amorphous SiO2 with 4.1×10¹⁴ OH/cm², HfCl4 adsorbed on a full inhibitor layer of trimethoxy(phenyl)silane (bound by SiPh(OMe)3 + H* → SiC8H11O2* + CH4O; 2.1 per nm²), lateral cell area: 1.45 nm²
functional: ωB97M-V//r²SCAN+rVV10
remark: not checked against measurements; one patch of a glass that a learned potential made; the slab has a lower form
molecular adsorption energy (negative if bound): -1.64 eV

clean W(110), (cyclopentadienyl)tris(dimethylamido)hafnium adsorbed on a full inhibitor layer of hexafluoroacetylacetone (enol) (bound by Hhfac → C5HO2F6* + ½ H2; 2.0 per nm²), lateral cell area: 1.48 nm²
functional: rev-vdW-DF2//r²SCAN+rVV10
remark: not checked against measurements
molecular adsorption energy (negative if bound): -0.82 eV